Computed values

TiO2:In,Sb (rutile, 2 In_Ti + 2 Sb_Ti in 8 f.u.), lowest arrangement found, stress-free, space group Cmmm, the ideal rutile cell's axes a ≤ b, single domain at 0 K and fixed strain | DFT (LDA) (remark: the same calculation in r2SCAN+rVV10 missed its lab check; a very soft mode makes the permittivity uncertain along one axis; functionals disagree over twofold along one direction; functionals disagree on whether it's polar; undoped rutile TiO2 comes out much too soft) | lowest principal static permittivity: 20.1 | middle principal static permittivity: 26.5 | highest principal static permittivity: 2410
TiO2 in the rutile structure with Sn occupying 1 of the Ti sites in 8 formula units, single-domain (110) film, 0% epitaxial strain, C2/m phase, parent rutile axes a ≤ b, T = 0 K, fixed strain | r2SCAN+rVV10 with PBEsol's Born charges and ε∞ (remark: this method missed its lab check; undoped rutile TiO2 comes out much too soft) | lowest principal static permittivity: 178 | middle principal static permittivity: 224 | highest principal static permittivity: 378